r²SCAN with HSE06 band edges predicts that a H interstitial defect (H_i) in NASICON-type SrZr4(PO4)6 has a (1-/1+) transition level above the valence band of 4.63 eV and a (1-/1+) transition level below the conduction band of 1.78 eV. r²SCAN+rVV10 with HSE06 band edges predicts that Sb incorporated on the Te sublattice (SbTe) in Au3NbTe4 in P-43m has a (1-/0) acceptor level above the valence band of 0.13 eV and a (1-/0) acceptor level below the conduction band of 1.45 eV. hybrid DFT (HSE06) predicts that a Se-site vacancy (VSe) in BaHgSe2 in Pmc21 (Wyckoff position 2a (0, 0.23, 0.62)) (remark: further charges may be stable) has a (0/2+) transition level above the valence band of 1.18 eV, a (0/2+) transition level below the conduction band of 0.39 eV, a (2-/0) transition level above the valence band of 1.19 eV and a (2-/0) transition level below the conduction band of 0.37 eV. hybrid DFT (HSE06) gives Sb incorporated on the Ge sublattice (SbGe) in thortveitite-type scandium pyrogermanate in C2/m (remark: The perfect crystal gains by a distortion that a defect or a carrier set off in another calculation, so it is probably unstable at 0 K, and these numbers are for the undistorted form) a (1-/1+) transition level above the valence band of 3.90 eV and a (1-/1+) transition level below the conduction band of 2.43 eV.